formula; symmetry; system; theory; density of electronic states g(E) within roughly 0.2 eV on either side of the Fermi level [states/eV per atom]
orthorhombic SrAg2In5; Immm; (010) slab, 12.2 Å thick film; HSE06 hybrid DFT; 0.339